According to r2SCAN, double perovskite Sr₂ScTaO₆ in P2₁/c has a r2SCAN Boltzmann-transport lattice thermal conductivity κl along the best-conducting direction at 300 K of 3.53 W m-1 K-1.
At the r2SCAN level, ZnAlON in P3m1 (temperature: 300) shows a r2SCAN Boltzmann-transport lattice thermal conductivity κl along the best-conducting direction at 300 K of 64.21 W m-1 K-1, a directionally averaged lattice thermal conductivity κl at 300 K for a monoisotopic composition (Peierls–Boltzmann equation, r2SCAN) of 62.99 W m-1 K-1, a τ_4ph⁻¹/τ_tot⁻¹ for heat-carrying modes (r2SCAN-BTE, T = 300 K) of 6.3 %, a phonon mean free path at which the normalized cumulative κL reaches 0.5 (BTE with r2SCAN, T = 300 K) of 173.9 nm, a κL along a at 300 K (BTE, r2SCAN) of 64.21 W m-1 K-1 and a κL along b at 300 K (r2SCAN, phonon BTE) of 64.21 W m-1 K-1.
According to r2SCAN, Ba1 Cl6 Mg2 in P3̄1m has a r2SCAN Boltzmann-transport lattice thermal conductivity κl along the best-conducting direction at 300 K of 1.33 W m-1 K-1.
According to r2SCAN+rVV10, AlGeTe3 in P-31m has a r2SCAN Boltzmann-transport lattice thermal conductivity κl along the best-conducting direction at 300 K of 5.03 W m-1 K-1.
According to r2SCAN, Ca1 Nb2 O4 in Pbcm has a r2SCAN Boltzmann-transport lattice thermal conductivity κl along the best-conducting direction at 300 K of 34.87 W m-1 K-1.
At the r2SCAN+rVV10 level, Ag1 In2 P1 Se2 in I4̄m2 shows a r2SCAN Boltzmann-transport lattice thermal conductivity κl along the best-conducting direction at 300 K of 1.63 W m-1 K-1.
According to r2SCAN, zinc-blende MgTe has a r2SCAN Boltzmann-transport lattice thermal conductivity κl along the best-conducting direction at 300 K of 18.13 W m-1 K-1.
According to r2SCAN, wurtzite-stannite Li₂CdGeS₄ has a r2SCAN Boltzmann-transport lattice thermal conductivity κl along the best-conducting direction at 300 K of 6.31 W m-1 K-1.